Computed values

| crystal | symmetry | theory | result |
|---|---|---|---|
| Pd<sub>2</sub>PbO<sub>4</sub> | I4<sub>1</sub>/a, No. 88 | r²SCAN | states at Fermi level with spin-orbit coupling 0.45 per eV per atom |
| LaCoAuGe2 | I-4m2 | r²SCAN | states at Fermi level with spin-orbit coupling 0.31 per eV per atom |
| GaRuNiHf | F-43m, No. 216 | r²SCAN | states at Fermi level with spin-orbit coupling 0.58 per eV per atom |
| LaNiIrGa2 | P4/nmm | r²SCAN | states at Fermi level with spin-orbit coupling 0.50 per eV per atom |
| Mg5Pt2 | Ibam | r²SCAN | states at Fermi level with spin-orbit coupling 0.39 per eV per atom; cohesive energy with spin-orbit coupling 3.33 eV/atom |
| Bi<sub>9</sub>I<sub>2</sub> | P2<sub>1</sub>/m, No. 11 | r2SCAN+rVV10 | states at Fermi level with spin-orbit coupling 0.28 per eV per atom |
| Pt<sub>2</sub>Mg<sub>4</sub>LaBa | Amm2, No. 38 | r²SCAN | states at Fermi level with spin-orbit coupling 0.56 per eV per atom |
| PuPb<sub>2</sub>I<sub>6</sub> | C2/m, No. 12 | r2SCAN+rVV10 | states at Fermi level with spin-orbit coupling 0.57 per eV per atom |
| MgRhIrAl | F-43m | r²SCAN | states at Fermi level with spin-orbit coupling 0.25 per eV per atom; cohesive energy with spin-orbit coupling 5.05 eV/atom |
| Pu<sub>2</sub>BrCl<sub>4</sub> | R-3m, No. 166 | r2SCAN+rVV10 | states at Fermi level with spin-orbit coupling 1.22 per eV per atom |
| GaPt<sub>2</sub>Mg<sub>3</sub>Ca<sub>2</sub> | Cm, No. 8 | r²SCAN | states at Fermi level with spin-orbit coupling 0.51 per eV per atom |
| PuZn<sub>2</sub>Tl<sub>2</sub>Te<sub>4</sub> | C2/m, No. 12 | r2SCAN+rVV10 | states at Fermi level with spin-orbit coupling 0.46 per eV per atom |
| Al<sub>7</sub>Au<sub>4</sub>La<sub>3</sub> | C2/m, No. 12 | r²SCAN | states at Fermi level with spin-orbit coupling 0.37 per eV per atom |
| In<sub>2</sub>PtPdLa | P4/nmm, No. 129 | r²SCAN | states at Fermi level with spin-orbit coupling 0.63 per eV per atom |
| La<sub>5</sub>Si<sub>2</sub>Bi<sub>2</sub> | Cmce, No. 64 | r2SCAN+rVV10 | states at Fermi level with spin-orbit coupling 0.68 per eV per atom |
| Y6GaBi2 | P-62m | r2SCAN+rVV10 | states at Fermi level with spin-orbit coupling 0.71 per eV per atom |
| In<sub>3</sub>HgF<sub>3</sub> | P2<sub>1</sub>/m, No. 11 | r2SCAN+rVV10 | states at Fermi level with spin-orbit coupling 0.29 per eV per atom |
| K3Au5Tl | Imma | r²SCAN | states at Fermi level with spin-orbit coupling 0.29 per eV per atom |
| Sr7Au5 | C2/m | r²SCAN | states at Fermi level with spin-orbit coupling 0.39 per eV per atom |
| PaNi<sub>2</sub>O<sub>6</sub> | C2/m, No. 12 | r2SCAN+U | states at Fermi level with spin-orbit coupling 0.08 per eV per atom |
| Pt<sub>4</sub>La<sub>2</sub>LiSi<sub>3</sub> | P-4m2, No. 115 | r²SCAN | states at Fermi level with spin-orbit coupling 0.47 per eV per atom; cohesive energy with spin-orbit coupling 5.51 eV/atom |
| Sn<sub>2</sub>NiTe<sub>2</sub>F<sub>2</sub> | P-4m2, No. 115 | r²SCAN | states at Fermi level with spin-orbit coupling 0.46 per eV per atom |
| Nb2W8Mo | C2/m | r²SCAN | states at Fermi level with spin-orbit coupling 0.37 per eV per atom |
| Bi<sub>2</sub>AuY | P4/nmm, No. 129 | r2SCAN+rVV10 | states at Fermi level with spin-orbit coupling 0.31 per eV per atom |